First-principles data

- bare Cu(111), reaction Ru(PhEt)(Et-chd) → Ru(PhEt)* + Et-chd* (Ru(PhEt)(Et-chd) = (1-ethyl-1,4-cyclohexadiene)(ethylbenzene)ruthenium) at a full inhibitor layer of aniline (bound by aniline → C6H6N* + ½ H2; 5.4 per nm²), 1.48 nm² cell, gas at 10 Pa: transition-state theory on r²SCAN+rVV10 (remark: not checked against measurements; a surface atom is drawn up, over an unknown barrier; from a constrained structure, not a true saddle; the final products' energy is unknown; with estimated vibrations) log10 of the net rate per site in s⁻¹, ignoring competing reactions (150 °C) -38.9, log10 of the net rate per site in s⁻¹, ignoring competing reactions (250 °C) -31.4, log10 of the net rate per site in s⁻¹, ignoring competing reactions (350 °C) -26.2
- non-crystalline SiO2 with 4.1 surface OH groups per square nanometer, reaction O-H* + Cu(hfac)2 → O-Cu(hfac)* + Hhfac (Cu(hfac)2 = bis(hexafluoroacetylacetonato)copper), surface cell area 2.90 nm²: r²SCAN+rVV10 (remark: this method missed its lab check on barriers; one patch of a glass that a learned potential made; the slab has a lower form) activation barrier (from the adsorbed state) 0.98 eV, transition-state energy (relative to the separated reactants) -0.43 eV
- non-crystalline HfO2 with 6.7 surface OH groups per square nanometer, reaction O-H* + Mo(cht)(CO)3 → O-Mo(CO)3(cht·H)* (Mo(cht)(CO)3 = tricarbonyl(cycloheptatriene)molybdenum), 1.19 nm² slab cell, gas phase at 10 Pa: transition-state theory on optB88-vdW//r²SCAN+rVV10 (remark: r2SCAN+rVV10 missed its lab check on sticking probabilities; a higher saddle may lie on the way; a lower path may exist; one patch of a glass that a learned potential made; with estimated vibrations) log10 of the rate constant of the reaction from the adsorbed state in s⁻¹ (250 °C) -3.6
- bare W(110), WOCl4 adsorbed on a full inhibitor layer of butanethiol (bound by BuSH → C4H9S* + ½ H2; 6.1 per nm²), 1.48 nm² cell, gas at 10 Pa: transition-state theory on optB88-vdW//r²SCAN+rVV10 (remark: not checked against measurements; the adsorbed precursor is ionized, so this holds only at about one per cell; with estimated vibrations) log10 of the equilibrium fractional coverage by the intact molecule, ignoring reactions (400 °C) -2.9
- bare Ru(0001) slab, reaction HfCl4 → HfCl4* (between the inhibitors) at a full inhibitor layer of (dimethylamino)dimethyl(octyl)silane (bound by SiMe2(nOct)(NMe2) → SiC12H28N* + ½ H2; 1.9 per nm²), less one molecule per cell,, surface cell area 1.57 nm²: rev-vdW-DF2//r²SCAN+rVV10 (remark: not checked against measurements; the inhibitors move aside, over an unknown barrier; the reference layer relaxed to a lower form) reaction energy (from the separated reactants to the adsorbed products) -2.61 eV
- clean (100)-oriented TiN surface, reaction Ru(chd)(CO)3 → Ru(chd)(CO)2* + CO* (Ru(chd)(CO)3 = tricarbonyl(1,3-cyclohexadiene)ruthenium) at a full inhibitor layer of trimethoxy(propyl)silane (bound by Si(nPr)(OMe)3 → SiC5H13O2* + CH3O*; 1.7 per nm²), 1.78 nm² slab cell, gas phase at 10 Pa: transition-state theory on r²SCAN+rVV10 (remark: not checked against measurements; a higher saddle may lie on the way; an unconfirmed saddle; its electronic state is in doubt; with estimated vibrations) log10 of the prefactor of the reaction from the adsorbed state in s⁻¹ (250 °C) 13.1